crystal, system, functional, remark, result
amorphous Ga-Zn oxide (Ga:Zn = 1:5), "O atom (bonded to 1 Ga and 3 Zn; 3.31 Å from the defect) at an O vacancy with one H 2.4 Å away (charge -1; as H on metal; the missing O was bonded to 4 Zn; the metals nearest to the vacant site are Zn at 1.6 Å, Zn at 1.6 Å, Zn at 1.8 Å, Zn at 2.3 Å and Zn at 3.2 Å)", HSE06 on r2SCAN geometries, "such values missed their lab check; a learned potential made the glass; the structure isn't a minimum in HSE06; it may ionize in a larger cell; metals trap two of the electrons, and in HSE06 such forms are almost never as stable as charge +1", quadrupole coupling C_Q of ¹⁷O 2.79 MHz
amorphous Ga-Zn oxide (Ga:Zn = 2:1), "O atom (bonded to 3 Ga; 2.65 Å from the defect) at an O vacancy holding one H (charge +1; as H on metal; the missing O was bonded to 2 Ga and 1 Zn; nearest metals Zn at 1.9 Å, Ga at 2.0 Å, Ga at 2.5 Å, Ga at 3.1 Å and Ga at 3.2 Å)", DFT-r2SCAN, such values missed their lab check; a learned potential made the glass, quadrupole coupling C_Q of ¹⁷O 6.74 MHz; field-gradient asymmetry η 0.30
amorphous In-Ga oxide (In:Ga = 2:1), "O atom (bonded to 2 In and 2 Ga; 2.80 Å from the defect) at an O vacancy with one H 4.4 Å away (charge +1; as H on metal; the missing O was bonded to 1 In and 2 Ga; the metals nearest to the vacant site are Ga at 2.1 Å, Ga at 2.5 Å, In at 2.7 Å, In at 3.1 Å and Ga at 3.2 Å)", HSE06 on r2SCAN geometries, such values missed their lab check; a learned potential made the glass, quadrupole coupling C_Q of ¹⁷O -1.63 MHz
amorphous indium zinc oxide with an atomic In:Zn ratio of 1:2, "O atom (bonded to 2 In and 2 Zn; 2.84 Å from the defect) at an O vacancy holding two H (charge +2; as one H on metal and a hydroxyl; the missing O was bonded to 2 In and 1 Zn; nearest metals Zn at 1.9 Å, In at 2.0 Å, In at 2.0 Å, In at 3.2 Å and Zn at 3.9 Å)", HSE06 on r2SCAN geometries, such values missed their lab check; a learned potential made the glass, quadrupole coupling C_Q of ¹⁷O -3.75 MHz
amorphous indium zinc oxide with an atomic In:Zn ratio of 1:5, "O atom (bonded to 2 In and 2 Zn; 2.94 Å from the defect) at an O vacancy (charge 0; the missing O was bonded to 2 In and 2 Zn; nearest metals In at 1.5 Å, Zn at 2.0 Å, In at 2.5 Å, Zn at 2.5 Å and Zn at 3.3 Å)", DFT-r2SCAN, "such values missed their lab check; a learned potential made the glass; includes a lasting rearrangement of the glass; the sign means little, as η is near 1", quadrupole coupling C_Q of ¹⁷O -1.74 MHz; field-gradient asymmetry η 0.92
"amorphous mixed oxide of indium, gallium and zinc in the atomic proportions 5:1:6", "O atom (bonded to 4 In at 2.08 to 2.32 Å), defect-free, quenched sample 6", HSE06 on r2SCAN geometries, such values missed their lab check; a learned potential made the glass, quadrupole coupling C_Q of ¹⁷O 1.93 MHz
amorphous In-Ga-Zn oxide (In:Ga:Zn = 3:1:1), "O atom (bonded to 3 In and 1 Ga; 3.47 Å from the defect) at an O vacancy with one H 2.2 Å away (charge -1; as H on metal; the missing O was bonded to 4 In; the metals nearest to the vacant site are In at 1.8 Å, In at 2.0 Å, In at 2.4 Å, In at 2.6 Å and In at 3.7 Å)", LAK on r2SCAN geometries, "such values missed their lab check; a learned potential made the glass; it may ionize in a larger cell; metals trap two of the electrons, and in HSE06 such forms are almost never as stable as charge +1", quadrupole coupling C_Q of ¹⁷O -2.05 MHz
amorphous gallium zinc oxide with an atomic Ga:Zn ratio of 1:1, "O atom (bonded to 1 Ga and 3 Zn at 1.84 to 2.24 Å), defect-free, quenched sample 4", DFT-r2SCAN, "such values missed their lab check; a learned potential made the glass; the sign means little, as η is near 1", quadrupole coupling C_Q of ¹⁷O 3.25 MHz; field-gradient asymmetry η 0.92
"amorphous mixed oxide of indium, gallium and zinc in the atomic proportions 4:1:1", "O atom (bonded to 2 In and 1 Ga; 2.51 Å from the defect) at an O vacancy (charge +2; the missing O was bonded to 2 In and 1 Zn; nearest metals Zn at 1.9 Å, In at 1.9 Å, In at 2.3 Å, In at 3.1 Å and In at 3.2 Å)", LAK on r2SCAN geometries, such values missed their lab check; a learned potential made the glass, quadrupole coupling C_Q of ¹⁷O 4.82 MHz
"amorphous mixed oxide of indium, gallium and zinc in the atomic proportions 2:1:1", "O atom (bonded to 1 In and 2 Ga; 2.60 Å from the defect) at an O vacancy with one H 3.7 Å away (charge -1; as H on metal; the missing O was bonded to 1 In, 1 Ga and 1 Zn; the metals nearest to the vacant site are In at 2.2 Å, In at 2.6 Å, Ga at 3.3 Å, Zn at 3.6 Å and Ga at 3.8 Å)", DFT-r2SCAN, "such values missed their lab check; a learned potential made the glass; it may ionize in a larger cell; metals trap two of the electrons, and in HSE06 such forms are almost never as stable as charge +1; includes a lasting rearrangement of the glass", quadrupole coupling C_Q of ¹⁷O 4.67 MHz; field-gradient asymmetry η 0.20
amorphous gallium zinc oxide with an atomic Ga:Zn ratio of 5:1, "O atom (bonded to 2 Ga and 1 Zn at 1.78 to 1.97 Å), defect-free, quenched sample 3", HSE06 on r2SCAN geometries, such values missed their lab check; a learned potential made the glass, quadrupole coupling C_Q of ¹⁷O 5.86 MHz
"amorphous mixed oxide of indium, gallium and zinc in the atomic proportions 2:3:1", "O atom (bonded to 1 Ga and 2 Zn; 1.49 Å from the defect) at interstitial H (charge -1; as a hydroxyl; nearest metals Ga at 2.1 Å, Ga at 2.3 Å, In at 2.4 Å, Zn at 2.7 Å and Zn at 3.2 Å)", DFT-r2SCAN, "such values missed their lab check; a learned potential made the glass; the structure isn't a minimum in HSE06; metals trap two of the electrons, and in HSE06 such forms are almost never as stable as charge +1; the sign means little, as η is near 1", quadrupole coupling C_Q of ¹⁷O -2.21 MHz; field-gradient asymmetry η 1
amorphous In-Ga-Zn oxide (In:Ga:Zn = 1:3:6), "O atom (bonded to 1 In and 3 Zn; 2.93 Å from the defect) at interstitial H (charge +1; as a hydroxyl; nearest metals Ga at 2.4 Å, Ga at 2.5 Å, Zn at 2.8 Å, In at 3.4 Å and Zn at 3.5 Å)", LAK on r2SCAN geometries, such values missed their lab check; a learned potential made the glass, quadrupole coupling C_Q of ¹⁷O -1.74 MHz
Ga2O3 in the amorphous state, "O atom (bonded to 4 Ga; to 3 Ga without the defect; 2.29 Å from the defect) at interstitial H (charge -1; as H on metal; nearest metals Ga at 1.6 Å, Ga at 1.8 Å, Ga at 2.8 Å, Ga at 2.8 Å and Ga at 3.0 Å)", DFT-r2SCAN, such values missed their lab check; a learned potential made the glass; usually not the lowest form at this charge; includes a lasting rearrangement of the glass, quadrupole coupling C_Q of ¹⁷O 2.57 MHz; field-gradient asymmetry η 0.41
amorphous In-Ga-Zn oxide (In:Ga:Zn = 1:4:1), "O atom (bonded to 3 Ga at 1.81 to 2.08 Å), defect-free, quenched sample 6", DFT-r2SCAN, such values missed their lab check; a learned potential made the glass, quadrupole coupling C_Q of ¹⁷O 5.10 MHz; field-gradient asymmetry η 0.76
"amorphous mixed oxide of indium, gallium and zinc in the atomic proportions 3:1:2", "O atom (bonded to 3 In and 1 Zn; 3.94 Å from the defect) at an O vacancy holding two H (charge 0; as two H on metals; the missing O was bonded to 2 In, 1 Ga and 1 Zn; nearest metals In at 2.0 Å, In at 2.2 Å, Ga at 2.3 Å, Zn at 2.8 Å and Ga at 3.3 Å)", DFT-r2SCAN, such values missed their lab check; a learned potential made the glass; includes a lasting rearrangement of the glass, quadrupole coupling C_Q of ¹⁷O 1.51 MHz; field-gradient asymmetry η 0.24
amorphous gallium zinc oxide with an atomic Ga:Zn ratio of 1:2, "O atom (neighbours Zn at 1.83 Å (which has 3 O), Zn at 1.90 Å (4 O), Zn at 1.98 Å (4 O); 2.98 Å from the defect) at an O vacancy (charge +2; the missing O was bonded to 4 Zn; nearest metals Zn at 1.9 Å, Zn at 2.1 Å, Zn at 2.4 Å, Zn at 3.0 Å and Zn at 3.3 Å)", HSE06 on r2SCAN geometries, such values missed their lab check; a learned potential made the glass, quadrupole coupling C_Q of ¹⁷O -3.37 MHz; field-gradient asymmetry η 0.58
amorphous InGaZnO4 (cooled at 3 K/ps), "O atom (bonded to 1 In, 1 Ga and 1 Zn; 3.76 Å from the defect) at interstitial H (charge -1; as H on metal; nearest metals Zn at 1.6 Å, Ga at 1.7 Å, Zn at 3.0 Å, Ga at 3.2 Å and In at 3.3 Å)", LAK on r2SCAN geometries, such values missed their lab check; a learned potential made the glass; usually not the lowest form at this charge, quadrupole coupling C_Q of ¹⁷O 5.97 MHz
amorphous indium gallium oxide with an atomic In:Ga ratio of 1:2, "O atom (bonded to 1 In and 2 Ga at 1.82 to 2.17 Å), defect-free, quenched sample 8", HSE06 on r2SCAN geometries, such values missed their lab check; a learned potential made the glass, quadrupole coupling C_Q of ¹⁷O 6.35 MHz
"amorphous mixed oxide of indium, gallium and zinc in the atomic proportions 2:1:3", "O atom (bonded to 3 In; 2.97 Å from the defect) at an O vacancy (charge +2; the missing O was bonded to 3 In and 1 Zn; nearest metals In at 2.1 Å, In at 2.4 Å, In at 2.7 Å, Zn at 2.8 Å and Zn at 3.4 Å)", DFT-r2SCAN, such values missed their lab check; a learned potential made the glass; includes a lasting rearrangement of the glass, quadrupole coupling C_Q of ¹⁷O 4.71 MHz; field-gradient asymmetry η 0.05
amorphous In-Zn oxide (In:Zn = 1:3), "O atom (bonded to 2 In and 2 Zn; 3.69 Å from the defect) at interstitial H (charge +1; as a hydroxyl; nearest metals Zn at 2.4 Å, Zn at 2.5 Å, In at 2.6 Å, In at 2.7 Å and In at 2.7 Å)", HSE06 on r2SCAN geometries, such values missed their lab check; a learned potential made the glass, quadrupole coupling C_Q of ¹⁷O 3.00 MHz
amorphous In-Ga-Zn oxide (In:Ga:Zn = 3:2:1), "O atom (bonded to 3 In and 1 Ga at 1.94 to 2.22 Å), defect-free, quenched sample 5", HSE06 on r2SCAN geometries, such values missed their lab check; a learned potential made the glass, quadrupole coupling C_Q of ¹⁷O 2.85 MHz
amorphous indium zinc oxide with an atomic In:Zn ratio of 1:1, "O atom (bonded to 1 In and 3 Zn at 1.93 to 2.11 Å) (the lower in coupling of 2 such), defect-free, quenched sample 5", HSE06 on r2SCAN geometries, such values missed their lab check; a learned potential made the glass, quadrupole coupling C_Q of ¹⁷O -1.71 MHz
amorphous indium gallium oxide with an atomic In:Ga ratio of 3:1, "O atom (bonded to 3 In at 2.05 to 2.12 Å), defect-free, quenched sample 5", HSE06 on r2SCAN geometries, such values missed their lab check; a learned potential made the glass, quadrupole coupling C_Q of ¹⁷O 4.81 MHz
amorphous indium zinc oxide with an atomic In:Zn ratio of 5:1, "O atom (bonded to 3 In and 1 Zn; 3.46 Å from the defect) at an O vacancy holding one H (charge +1; as H on metal; the missing O was bonded to 4 In; nearest metals In at 2.0 Å, In at 2.3 Å, In at 2.5 Å, In at 2.9 Å and Zn at 3.4 Å)", DFT-r2SCAN, such values missed their lab check; a learned potential made the glass, quadrupole coupling C_Q of ¹⁷O 2.63 MHz; field-gradient asymmetry η 0.54
"amorphous mixed oxide of indium, gallium and zinc in the atomic proportions 1:3:2", "O atom (bonded to 2 In, 1 Ga and 1 Zn; to 2 In and 1 Ga without the defect; 3.21 Å from the defect) at interstitial H (charge +1; as a hydroxyl; nearest metals Ga at 2.4 Å, Ga at 2.5 Å, Ga at 2.5 Å, Zn at 2.6 Å and In at 3.1 Å)", DFT-r2SCAN, such values missed their lab check; a learned potential made the glass, quadrupole coupling C_Q of ¹⁷O 3.50 MHz; field-gradient asymmetry η 0.21
amorphous In-Ga-Zn oxide (In:Ga:Zn = 1:1:2), "O atom (bonded to 2 In and 2 Zn; 3.05 Å from the defect) at an O vacancy holding one H (charge -1; as H on metal; the missing O was bonded to 1 In, 1 Ga and 2 Zn; nearest metals In at 1.7 Å, Zn at 2.1 Å, Zn at 2.2 Å, Ga at 2.6 Å and Ga at 3.5 Å)", DFT-r2SCAN, "such values missed their lab check; a learned potential made the glass; metals trap two of the electrons, and in HSE06 such forms are almost never as stable as charge +1", quadrupole coupling C_Q of ¹⁷O 1.67 MHz; field-gradient asymmetry η 0.89
amorphous indium zinc oxide with an atomic In:Zn ratio of 2:1, "O atom (bonded to 3 In and 1 Zn; 3.68 Å from the defect) at an O vacancy holding one H (charge +1; as H on metal; the missing O was bonded to 3 In; nearest metals In at 2.1 Å, In at 2.2 Å, In at 2.5 Å, Zn at 3.1 Å and Zn at 3.1 Å)", HSE06 on r2SCAN geometries, such values missed their lab check; a learned potential made the glass, quadrupole coupling C_Q of ¹⁷O 4.08 MHz
"amorphous mixed oxide of indium, gallium and zinc in the atomic proportions 1:1:4", "O atom (bonded to 4 Zn; 3.49 Å from the defect) at an O vacancy holding one H (charge -1; as H on metal; the missing O was bonded to 1 In and 2 Zn; nearest metals Zn at 1.6 Å, Zn at 1.8 Å, In at 1.8 Å, Zn at 2.8 Å and In at 2.9 Å)", LAK on r2SCAN geometries, "such values missed their lab check; a learned potential made the glass; metals trap two of the electrons, and in HSE06 such forms are almost never as stable as charge +1", quadrupole coupling C_Q of ¹⁷O 0.87 MHz
"amorphous mixed oxide of indium, gallium and zinc in the atomic proportions 1:2:1", "O atom (bonded to 1 In and 3 Zn; 3.56 Å from the defect) at interstitial H (charge -1; as H on metal; nearest metals Ga at 1.6 Å, Zn at 2.2 Å, Zn at 2.6 Å, Ga at 3.1 Å and Ga at 3.2 Å)", DFT-r2SCAN, such values missed their lab check; a learned potential made the glass; usually not the lowest form at this charge; includes a lasting rearrangement of the glass, quadrupole coupling C_Q of ¹⁷O -2.16 MHz; field-gradient asymmetry η 0.55
"amorphous mixed oxide of indium, gallium and zinc in the atomic proportions 10:1:1", "O atom (bonded to 3 In; to 4 In without the defect; 1.77 Å from the defect) at an O vacancy (charge +2; the missing O was bonded to 2 In and 1 Ga; nearest metals Ga at 2.1 Å, In at 2.4 Å, In at 2.4 Å, Zn at 2.9 Å and In at 3.5 Å)", HSE06 on r2SCAN geometries, such values missed their lab check; a learned potential made the glass, quadrupole coupling C_Q of ¹⁷O 4.55 MHz